DFT results

r2SCAN+SOC run on tetragonal AgIrY₂C (P4/mmm) finished: mean density of states in a window of roughly ±0.4 eV centred on E_F = 0.319 states/eV per atom
r2SCAN+SOC run on monoclinic Sr₂N₂H (C2/c) finished: mean density of states in a window of roughly ±0.4 eV centred on E_F = 0.387 states/eV per atom
AM05 run on tetragonal NbTaTiC₃ (P4mm) finished: mean density of states in a window of roughly ±0.4 eV centred on E_F = 0.315 states/eV per atom
PBEsol run on corundum-type V2O3 (R-3c) finished: mean density of states in a window of roughly ±0.4 eV centred on E_F = 0.514 states/eV per atom, spin polarization near the Fermi level = 22.48 %, largest single-site spin moment (m_max) = 0.868 μ_B; vs measured: ordered moment = 1.2 μB (for V)
AM05 run on BaMg (Pmma) finished: mean density of states in a window of roughly ±0.4 eV centred on E_F = 0.994 states/eV per atom
AM05 run on trigonal Sn₂GePb₉ (P3m1) finished: mean density of states in a window of roughly ±0.4 eV centred on E_F = 0.355 states/eV per atom
HSE06 run on cubic PtSi₂ (Fm3̄m) finished: mean density of states in a window of roughly ±0.4 eV centred on E_F = 0.217 states/eV per atom
r²SCAN run on CrIrAu2 (P4/mmm) finished: mean density of states in a window of roughly ±0.4 eV centred on E_F = 0.873 states/eV per atom, spin polarization near the Fermi level = 65.08 %, maximum phonon frequency at Γ (simulation cell) = 220.2 cm^-1, largest single-site spin moment (m_max) = 3.547 μ_B, excess enthalpy over a mechanical mixture of Pm3̄m CrIr₃ and Pm3̄m CrAu₃ = 253.9 meV/atom
PBEsol run on monoclinic Cu₃SrBa₂O₆ (C2/m) (remark: doubtful: the average over energy may be far from the value at the Fermi level itself, and can even change the other way) finished: mean density of states in a window of roughly ±0.4 eV centred on E_F = 0.276 states/eV per atom
PBEsol run on La3Y3InGa2Ge3 (C2), +3% biaxial strain in the (001) plane, other dimensions held finished: mean density of states in a window of roughly ±0.4 eV centred on E_F = 0.777 states/eV per atom, energy relative to the unstrained structure = 22.52 meV/atom, avg. in-plane stress (+ = tension) = 4.373 GPa
TASK run on monoclinic GaAl₂In₃P₆ (C2/m) finished: mean density of states in a window of roughly ±0.4 eV centred on E_F = 0.366 states/eV per atom
r²SCAN run on Ta2Ni4Al3Ga3 (I4/mmm), on the lattice of V2Ni4Al3Ga3 finished: mean density of states in a window of roughly ±0.4 eV centred on E_F = 0.398 states/eV per atom
HSE06 run on tetragonal Rh₃CoSi₈ (P422) finished: mean density of states in a window of roughly ±0.4 eV centred on E_F = 0.244 states/eV per atom, maximum phonon frequency at Γ (simulation cell) = 446.9 cm^-1, excess enthalpy over a mechanical mixture of I4/mcm CoSi₂ and I4/mcm RhSi₂ = 17.38 meV/atom
r2SCAN+D3(BJ) run on rhombohedral AlZn₃Mg₂ (R3̄m) finished: mean density of states in a window of roughly ±0.4 eV centred on E_F = 0.294 states/eV per atom
PBEsol run on tetragonal ordered Ba₀.₅Sr₀.₅MgSi₀.₂₅Ge₀.₇₅ (I4mm) finished: mean density of states in a window of roughly ±0.4 eV centred on E_F = 0.161 states/eV per atom, G_VRH = 27.77 GPa, VRH Young's modulus = 67.53 GPa, maximum phonon frequency at Γ (simulation cell) = 280.8 cm^-1, excess enthalpy over a mechanical mixture of P4mm BaSrMg₂Si₂ and P4mm BaSrMg₂Ge₂ = -0.450 meV/atom, Poisson's ratio (Hill) = 0.216
rev-vdW-DF2 run on monoclinic In₃Lu₆PN₂ (C2/m) finished: mean density of states in a window of roughly ±0.4 eV centred on E_F = 0.407 states/eV per atom
rVV10 run on trigonal PbGe₁₂Si₃ (P3m1) finished: mean density of states in a window of roughly ±0.4 eV centred on E_F = 0.129 states/eV per atom
r²SCAN run on monoclinic Sc₂NO (C2/m) finished: mean density of states in a window of roughly ±0.4 eV centred on E_F = 0.274 states/eV per atom
HSE06 run on TaNb2Mo3 (P4/mmm) finished: mean density of states in a window of roughly ±0.4 eV centred on E_F = 0.616 states/eV per atom
r2SCAN+D3(BJ) run on trigonal BiKCsF₆ (P3m1) (remark: doubtful: the average over energy may be far from the value at the Fermi level itself, and can even change the other way) finished: mean density of states in a window of roughly ±0.4 eV centred on E_F = 0.292 states/eV per atom
PBEsol run on tetragonal CoRuZrSc (P4mm) finished: mean density of states in a window of roughly ±0.4 eV centred on E_F = 0.491 states/eV per atom
HSE06+D3(BJ) run on monoclinic AsBi₅ (Cm) finished: mean density of states in a window of roughly ±0.4 eV centred on E_F = 0.222 states/eV per atom
r²SCAN run on orthorhombic PbInFe₂ (Imm2) finished: mean density of states in a window of roughly ±0.4 eV centred on E_F = 0.505 states/eV per atom, spin polarization near the Fermi level = -24.93 %, maximum phonon frequency at Γ (simulation cell) = 254.6 cm^-1, largest single-site spin moment (m_max) = 2.733 μ_B, excess enthalpy over a mechanical mixture of P6/mmm FeIn and P6/mmm FePb = -24.14 meV/atom
LDA run on tetragonal ditungsten boride (W₂B) (I4/mcm) finished: mean density of states in a window of roughly ±0.4 eV centred on E_F = 0.554 states/eV per atom